Computed values

compound, space group, system, theory, remark, result
NpSe3, "P21/m, monoclinic", "2D form, 1-layer", rVV10+SOC, -, E_vac − EF 5.38 eV
Mn2Fe10CoNi, "Amm2, orthorhombic", -, MEAM (force field), -, bulk modulus K 171 GPa
CaNiCN, -, "(100) slab, thickness: approx. 9 Å, indexing: ordered cell, substitution: Pb for outermost Ca", rev-vdW-DF2, -, E_vac − EF 3.83 eV
CoSeBr, "Pmmn, orthorhombic", -, TASK, -, "near-Fermi-level density of states (DOS, window half-width ≈ 0.2 eV) 0.217 states/eV per atom; maximum spin magnetic moment on a single atom 0.134 μ_B"
La2Cu2Ga, "P4/mbm, tetragonal", "(101) surface plane, 3.5-Å-thick slab", r2SCAN meta-GGA, -, "near-Fermi-level density of states (DOS, window half-width ≈ 0.2 eV) 0.736 states/eV per atom"
NbW2S3Te3, "Cm, monoclinic", "2D form, 1-layer", rVV10, -, ΔHf -0.43 eV atom⁻¹
ordered CaIn2.5Ga0.5, "I4/mmm, tetragonal", "Sn-on-In substitution (next to 4 Ca, 2 Ga and 6 In), 1 of 20 replaced", HSE06 hybrid DFT, -, substitution energy -0.03 eV
PtCu2, "I41/amd, tetragonal", "(001) surface plane, 5.6-Å-thick slab", DFT (PBEsol), -, E_vac − EF 5.42 eV
InSb2S4F, "C2/m, monoclinic", -, rev-vdW-DF2, -, electron effective mass m* 0.33 m₀
Ba3NiO4, R-3c, "Lu substituting for Ba, 1 in 12", r2SCAN meta-GGA, -, computed largest energy gap near the Fermi level 0.785 eV; computed ε(lowest unoccupied) − ε(highest occupied) 0.290 eV
xifengite (Fe5Si3), -, "Ir-on-Si substitution, 1 of 12 replaced", r2SCAN meta-GGA, "doubtful: the cells may differ in a second way, such as a distortion that only some of them made, so their differences needn't come from the stated change", "cell length a 6.778 Å; c-axis length 4.660 Å; ⟨dNN⟩ (dopant site, 11-fold coordination) 2.549 Å; per-atom volume change ΔV/V0 2.761 %"
Mn5Ga6, "Immm, orthorhombic", -, SevenNet-l3i5 (machine-learned potential), -, bulk modulus K 91 GPa
SnBr2, P63/m, "neutral Sn-on-Br antisite (2-fold site), 36-atom cell", DD-RSH-CAM, -, computed ε(lowest unoccupied) − ε(highest occupied) 1.428 eV; net magnetic moment of the simulation cell (spin only) 1 μ_B; maximum spin magnetic moment on a single atom 0.224 μ_B
Ba4La3YTe8, "R-3m, rhombohedral", "Sr-on-Ba substitution (site 1 of 2), 1 of 8 replaced", mBEEF, doubtful: it includes the strain energy of another functional's geometry, substitution energy 0.44 eV
BeCd4Se5, I-4, -, PET-OMAD-S+D3(BJ) (machine-learned potential), -, volume 24.5 Å^3/atom
Ta2RuCoSi2, "R-3m, rhombohedral", "(11-20) surface plane, 3.9-Å-thick slab", HISS+SOC, -, computed energy band gap 0.00 eV